DFT results

DD-r²SCAN predicts that Ti on Si's site next to interstitial H in beta-Si3N4 (space group P63/m) (in its lowest form at each charge) (remark: not checked against measurements) has a charge-state +1 relaxation volume, Fermi level pinned to the valence band edge of 8.7 Å3, a relaxation volume ΔV_rel of the +1 charge state, Fermi energy at the conduction band edge of 11.0 Å3, a linear strain dependence of the formation energy under in-plane biaxial tension on (001), defect charge +1, Fermi level pinned at the valence band edge of -216 meV/%, a dE_f/dε for uniaxial stress ∥ [100] (ε > 0 in tension, q = +1, E_F = E_VBM, min. over orientations) of -90 meV/% and a maximum strain derivative of the defect formation energy over orientations, uniaxial tension along [100], charge state +1, Fermi level at the VBM of -45 meV/%.

HSE06 (partly with r²SCAN force constants) + T-matrix and Boltzmann transport predicts that Al at the C position in 4H-SiC (Al_C(h) in 4H, charge state +3, 2 unpaired e⁻, off-center, interstitial–vacancy-pair-like, phonon scattering by free carriers omitted, N = 1×10^20 cm^-3, orientationally averaged) (remark: the same calculation in r2SCAN missed its lab check on dopants that give free carriers; the defect's scattering is probably a little low; leaves out scattering by the defect's spin or reorientation; from a small supercell, whose images affect the defect strongly) has a 200 K lattice thermal conductivity of 275 W m-1 K-1, a 400 K lattice thermal conductivity of 122 W m-1 K-1 and a 600 K lattice thermal conductivity of 85.0 W m-1 K-1.

optB88-vdW on rev-vdW-DF2 geometries gives an ordered monolayer of the carboxylic acid C13H23F3O2 (R-COOH → RCOO* + H*, R = 12,12,12-trifluorododecyl, H* on a surface anion) on bare monoclinic HfO2(001) substrate (grafting density 2.53 molecules/nm², 2 per simulation cell) (remark: not checked against measurements; the surface may rebuild to a lower form; includes a rearrangement of the surface) a monolayer formation energy per molecule from the uncoated substrate and the vapor (negative values favorable) of -3.94 eV.

r²SCAN + T-matrix and Boltzmann transport gives W at the Ge position in rutile GeO2 (1 × 10²⁰ cm⁻³ defects in the +1 charge state, 1 unpaired electron each, excluding scattering by free carriers) (remark: this method missed its lab check on dopants that give free carriers; the defect's scattering is probably a little low; leaves out scattering by the defect's spin or reorientation) an average defect scattering rate of 1.5 THz phonons from the force-constant difference alone of 0.14 ns⁻¹, an average defect scattering rate of 2 THz phonons from the force-constant difference alone of 0.36 ns⁻¹, an average defect scattering rate of 3 THz phonons from the force-constant difference alone of 1.7 ns⁻¹, an average defect scattering rate of 4 THz phonons from the force-constant difference alone of 12 ns⁻¹, an average defect scattering rate of 6 THz phonons from the force-constant difference alone of 28 ns⁻¹ and an average defect scattering rate of 8 THz phonons from the force-constant difference alone of 22 ns⁻¹.

HISS predicts that P substituting for Ge near the interface between GeO2 and Ge(001) (Ge side of interface 1, d = 3.6 Å) (remark: one site in one model; a metastable level in HSE06; the same calculation in HSE06 missed its lab check) has a trap energy E_T − E_V for the +1/0 transition, referenced to the Ge valence band of 0.85 eV and a trap energy E_T − E_V for the 0/-1 transition, referenced to the Ge valence band of 0.75 eV.

rev-vdW-DF2 gives the splitting of surface-bound N2H4 into 2 surface-bound NH2 fragments on the (10-15) face of ruthenium already carrying 8.9 NH per square nanometer (A = 1.35 nm²) (remark: this method missed its lab check on clean surfaces' barriers; the layer rearranges into a higher form than its reference, and a lower one may exist; any barrier to entering the layer is left out) a transition-state energy relative to the gas-phase reactant of -0.47 eV.

RPBE on r²SCAN geometries gives dissolved W in RhSi (space group #62) (element-rich limits at μ_i = μ_i(pure element) or where a vacancy formation energy reaches zero, other compounds neglected) (remark: not checked against measurements) an equilibrium interstitial diffusion activation energy Q in the Rh-rich limit, measured from its lowest-energy site of 3.46 eV and an equilibrium interstitial diffusion activation energy Q in the Si-rich limit, measured from its lowest-energy site of 4.51 eV.

PBEsol on r²SCAN+rVV10 geometries predicts that a substrate-free ZrO2 film with a thickness of 6 cation layers, cut parallel to the (001) plane of the polar Pca21 crystal (polar axis c, 1×2 cell, 2 OH⁻ on the positive face and 2 H⁺ on the negative face, doped with 1 Y for Zr plus 1 interstitial H per 53 Å² cell, dopants in the outermost cation layer at the positive face) (remark: not checked against measurements; includes a lasting rearrangement of the host) has a solution energy, taking up bixbyite Y2O3 and H2O and giving off monoclinic ZrO2 of -1.031 eV per Y.

RPBE on r²SCAN geometries predicts that Sn at the Zr position in ZrSi2 (space group #63) (element-rich limits at μ_i = μ_i(pure element) or where a vacancy formation energy reaches zero, other compounds neglected) (remark: not checked against measurements) has a Sn impurity formation energy in the Zr-rich limit, referenced to bulk Sn of 4.58 eV and a Sn impurity formation energy in the Si-rich limit, referenced to bulk Sn of 2.92 eV.

PW6B95-D3(BJ)//ωB97X-D3(BJ) predicts that the prereaction complex for the ligand exchange Sn(CH3)Cl3(g) + Al(CH3)3(g) → Sn(CH3)2Cl2(g) + Al(CH3)2Cl(g) (calculated as a singlet) (remark: not checked against measurements) has an enthalpy at 298 K with respect to the infinitely separated reactants of -36.0 kJ/mol.

DFT (r2SCAN) gives an O atom (bonded to 1 In, 1 Ga and 1 Zn; 2.84 Å from the defect) at an O vacancy with one H 3.4 Å away (charge -1; as H on metal; the missing O was bonded to 2 In, 1 Ga and 1 Zn; the metals nearest to the vacant site are In at 1.5 Å, In at 1.8 Å, In at 2.6 Å, In at 2.8 Å and Ga at 3.4 Å) in amorphous InGaZnO_x (In/Ga/Zn molar ratio 2/3/1) (remark: such values missed their lab check; a learned potential made the glass; metals trap two of the electrons, and in HSE06 such forms are almost never as stable as charge +1) a ¹⁷O C_Q of 5.18 MHz and an electric field gradient asymmetry parameter of 0.47.

r²SCAN+rVV10 on rescaled r²SCAN geometries gives Br trapped at a vacancy in Ta (space group #229) (vacancies in thermal equilibrium, HBr and H2 partial pressures of 1 bar each, neglecting compound formation) (remark: not checked against measurements) a log₁₀ solubility of Br (Br/host atomic ratio) at 100 °C of -35.8, a log₁₀ solubility of Br (Br/host atomic ratio) at 400 °C of -21.3 and a log₁₀ solubility of Br (Br/host atomic ratio) at 800 °C of -14.5.

DFT (PBEsol) gives the band of the C-H stretch of CH bonded to two C and O (3 modes per cell) at the reacting site after the step O-H* + Hf(OiPr)4 → O-Hf(OiPr)3* + iPrOH on (101)-oriented alpha-cristobalite SiO2 with 4.9 Q3 Si-OH surface sites per nm² (simulation cell of 1.6 nm²) (remark: not checked against measurements; another conformer than in r2SCAN+rVV10; the product may have lower forms; rough, from few k-points) an in-plane infrared intensity I_x + I_y per cell of 150 km/mol.

HSE06 on r²SCAN geometries predicts that an O atom (bonded to 3 Ga; 3.62 Å from the defect) at an O vacancy with one H 2.4 Å away (charge -1; as H on metal; the missing O was bonded to 4 Ga; the metals nearest to the vacant site are Ga at 1.2 Å, Ga at 1.5 Å, Ga at 3.2 Å, Ga at 3.4 Å and Ga at 3.4 Å) in amorphous Ga2O3 (remark: such values missed their lab check; a learned potential made the glass; metals trap two of the electrons) has a ¹⁷O C_Q of 4.49 MHz.

DFT (LDA) predicts that (Sc, Ta) co-doped BaZrO3 perovskite (1 Sc and 1 Ta on Zr sites per 8 f.u.) (lowest-energy arrangement identified, zero stress, space group P2/m) (remark: not checked against measurements; its symmetry isn't settled) has a theoretical band gap of 2.85 eV.

HSE06 on r²SCAN geometries predicts that P-4m2 Si3Ge containing P_Si substitutional defects at 3.8×10²⁰ cm⁻³ (1.04% of all Si sites) (ordered alloy, periodic array of neutral dopants, site next to 4 Si, undoped r2SCAN lattice, site symmetry -42m, no SOC) (remark: this method missed its lab check; another form is close in energy, and other methods may prefer it) has an optical effective mass of the undoped host in the rigid-band approximation at the same electron concentration of 0.422 m0 and an unscreened plasma energy of the undoped host in the rigid-band approximation at the same electron concentration of 1.11 eV.

r²SCAN+rVV10 gives the reaction O-H* + Si3H8 → O-SiH2(SiH3)* + SiH4 (first ligand exchange) on hydroxylated α-Al2O3(0001) with 15.3 bridging OH per nm² (simulation cell of area 1.37 nm²) (remark: not checked against measurements) an adsorption energy E_ads of the reactant (negative = exothermic) of -0.54 eV, a reaction energy from separated reactants to separated products of 0.48 eV, a ΔE from infinitely separated reactants to infinitely separated products for the best of the sites tested of -1.17 eV, a reaction energy ΔE_r before product desorption, referenced to the separated reactants of 0.17 eV and a desorption energy E_des of the gaseous product of 0.31 eV.

DFT (LDA) gives a superlattice of alternating (110) layers of perovskite SrZrO3 and BaZrO3 (alternating 1 and 1 cation layers, zero stress, P42mc, pseudocubic a ≤ b, monodomain at 0 K, clamped) (remark: not checked against measurements; functionals disagree on whether it's polar; the cell is polar, so this may be a frozen ferroelectric's response) a dielectric constant perpendicular to the layers from a finite difference between ±1 MV/cm of 42.1, a field-induced out-of-plane polarization at 1 MV/cm of 3.64 μC/cm2 and an energy storage density at 1 MV/cm perpendicular to the layers of 1.83 J/cm³.

DFT (r2SCAN) gives a Zn atom (bonded to 4 O; 3.03 Å from the defect) at an O vacancy holding one H (charge -1; as H on metal; the missing O was bonded to 1 In, 1 Ga and 2 Zn; nearest metals Ga at 1.5 Å, Zn at 1.9 Å, In at 2.0 Å, Zn at 2.7 Å and Zn at 2.8 Å) in amorphous InGaZnO_x (In/Ga/Zn molar ratio 5/1/6) (remark: not checked against measurements; a learned potential made the glass; it may ionize in a larger cell; metals trap two of the electrons, and in HSE06 such forms are almost never as stable as charge +1; without the cell's charged background, about 0.2 eV higher per unit of positive charge; with the core hole its sign may differ) an initial-state Zn 1s core-level shift (CLS) from the mean Zn binding energy in the defect-free film of -0.28 eV and a Zn 1s BE shift (initial state only, same atom, defective minus pristine) of 0.12 eV.

HISS predicts that the O interstitial at the SiO2/Si0.75Ge0.25(001) interface (Si0.75Ge0.25 strained to Si) (1.8 Å deep in Si0.75Ge0.25 from interface 1, bonded to 2 Si in the 0 charge state and to 2 Si in the -2 state) (remark: one site in one model; one charge is only metastable; the defect moves or rebonds away from this site; its depth differs with its charge; the same calculation in HSE06 missed its lab check) has an E(0/-2) − E_V, with E_V of Si0.75Ge0.25 of 2.86 eV.

r²SCAN+rVV10 predicts that the TiN/Al0.67Sc0.33N/TiN stack in short circuit ((0001)-oriented wurtzite film, Ti-terminated (111) electrodes) (8 cation planes thick, ordered alloy with zigzag chains of the rarer cation, rock-salt TiN strained to fit the film, abrupt single-domain model, polarized from bottom to top, with one added N atom in the layer of cation plane 3 from the bottom, one per 55 Å², neutral cell, planes counted from the interface that the polarization points away from) (remark: not checked against measurements; the electrode is strained by up to 5.6%) has a shift of the local bands in cation layer 7 caused by the defect, measured from the Fermi energy of 0.15 eV and a shift of the local bands in cation layer 8 caused by the defect, measured from the Fermi energy of 0.07 eV.

PBEsol + Kubo-Greenwood gives randomly placed In atoms on Si sites in TiSi2 (space group #70) (11.9 defects per 100 lattice sites, i.e. 18% of the Si sublattice, static lattice, directionally averaged) a ρ_0 of 56.2 micro-ohm cm and a specific residual resistivity of the defects ρ_0/c of 4.7 μΩ cm per % of sites.

DFT (r2SCAN) gives wurtzite AlN:O with 6.25% anion-site substitution and 2.08% of cation sites vacant for charge compensation ((0001) film at +2% biaxial strain, Al47N45O3 cell, lowest unconstrained path found for polarization reversal in 48 formula units) (remark: not checked against measurements) a polarisation switching barrier of 72.2 meV per formula unit.

DFT (r2SCAN) gives Re migration by the vacancy mechanism in Ni3Si (space group Pm-3m) (on Ni's site, paired with a vacancy of Ni) (remark: not checked against measurements) a solute–vacancy binding energy (positive = attractive) of 0.19 eV.

HSE06 ΔSCF gives a Si atom (bonded to 4 O at 1.61 to 1.64 Å; bonded to the added O; 2.6 Å into the amorphous SiO2 from the Si/SiO2 interface at the channel's upper face) at interstitial O (charge 0; 1.4 Å into the amorphous SiO2 from the Si/SiO2 interface at the channel's upper face) in a stack of HfO2 on Si(001) with an interfacial SiO2 layer (remark: atoms' shifts narrowly missed their lab check; one small model of the interface; atoms move off their sites; the frozen core made Si's shifts 12% too large in test molecules; includes this model's interface dipole) a ΔE_B(Si 2p) referenced to the mean E_B inside the Si without the defect of 4.00 eV.

LAK with a full core hole on r²SCAN geometries gives an O atom (neighbours Zn at 1.84 Å (which has 3 O), Ga at 1.85 Å (4 O), Zn at 1.89 Å (3 O); 2.8 Å from the defect) at an O vacancy (charge +2; the missing O was bonded to 1 In and 3 Zn; nearest metals In at 2.2 Å, Zn at 2.3 Å, Zn at 2.4 Å, Zn at 2.5 Å and Ga at 3.6 Å) in amorphous InGaZnO4 of low density (5.24 g/cm³) (1 eV broadening, energy scale calibrated to ZnO's measured peak) (remark: such values missed their lab check; a learned potential made the glass; includes a lasting rearrangement of the glass) a rising-edge energy at 0.25 Mb in the O K-edge absorption spectrum of 531.85 eV, an O K-edge XAS centroid (528–548 eV) of 538.70 eV, a photon energy of the 1st of 3 absorption maxima at the oxygen K edge of 534.9 eV, an energy of the 2nd of 3 peaks in the O K-edge XANES of 540.7 eV and an energy position of peak 3 of 3 in the O K-edge absorption spectrum of 543.4 eV.

hybrid DFT (HSE06) gives a complex of Y at the Zr position and La at the Hf position in HfZrO4 (space group #7) (polar orthorhombic phase, Hf and Zr in alternate (001) planes, charge -1, spin 1/2, about C1 symmetry, nucleus: O with 2 Hf at 2.13 to 2.20 Å, 1 Zr at 2.27 Å and 1 O at 2.28 Å, with the most spin) (remark: this charge is never the stable one; the defect's images may have set the spin's place) a Fermi contact hyperfine coupling a_iso of ¹⁷O of -58.1 MHz, a uniaxial hyperfine constant b of the oxygen-17 nucleus (A∥ = a + 2b) of -87.6 MHz, a ¹⁷O quadrupole coupling constant of -8.44 MHz, an asymmetry parameter η of 0.05, a Voronoi spin population of the atom of 0.550 electrons and an integrated s spin density inside the atomic PAW sphere of 0.011 electrons.

r²SCAN+rVV10 predicts that a freestanding (110)-oriented rutile TiO2 (P42/mnm) film 6 cation layers thick (bare 2×1 supercell of 38 Å² with 1 Ba substituting for Ti and 1 O vacancy, dopants in cation layer 2 from the surface) (remark: this method missed its lab check) has an E_seg of Ba referenced to the middle of the film, negative = favorable of -0.721 eV per Ba.

HSE06 on r²SCAN geometries gives an ordered alloy with Al on 1 of 8 Ga sites in GaAs (space group #216) (cell formula Ga7AlAs8, SG F-43m, charge 0, shear plane (111), shear direction [11-2], other σ_ij = 0) (remark: not checked against measurements; another distortion may set in much earlier; earlier instabilities weren't tested) a theoretical strength in shear τ_th (estimated at the strain of the r²SCAN stress peak) of 6.20 GPa.

r²SCAN+rVV10 gives non-polar orthorhombic (Pbcn) Hf0.5Zr0.5O2 with Ti on 12.5% of the cation sites (clamped to the polar phase's (001) plane at -2% biaxial strain, in its own lowest orientation, one quasi-random Hf14Zr14Ti4O64 cell) an average effective coordination number of Ti of 5.6, a d_mean(Ti), bond length of 1.961 Å, an average effective coordination number of Hf of 5.8, a d_mean(Hf), bond length of 2.074 Å, an average effective coordination number of Zr of 5.7 and a d_mean(Zr), bond length of 2.091 Å.

DD-r²SCAN predicts that a Fe substitutional in C (space group #227) (most stable configuration of each charge state) has a charge-state +1 relaxation volume, Fermi level pinned to the valence band edge of 8.0 Å3, a relaxation volume ΔV_rel of the +1 charge state, Fermi energy at the conduction band edge of 8.9 Å3, a lowest (most negative or least positive) strain derivative of the formation energy among defect orientations, (001) biaxial tension, charge state +1, Fermi level at the valence band maximum of -437 meV/%, a max. slope of formation energy vs. (001) biaxial tensile strain across orientational variants of the defect, q = +1, E_F = VBM of -383 meV/%, a dE_f/dε for uniaxial stress ∥ [110] (ε > 0 in tension, q = +1, E_F = E_VBM, min. over orientations) of -216 meV/% and a maximum strain derivative of the defect formation energy over orientations, uniaxial tension along [110], charge state +1, Fermi level at the VBM of -189 meV/%.

r²SCAN+rVV10 gives Ni6 adsorbed on clean wurtzite ZnO(10-10) (lowest-energy structure found, unreacted with the surface) (remark: this method missed its lab check; rests on an intact structure that is metastable against reacting with the surface) a fragmentation energy into adsorbed clusters of 3 and 3 atoms of 1.35 eV.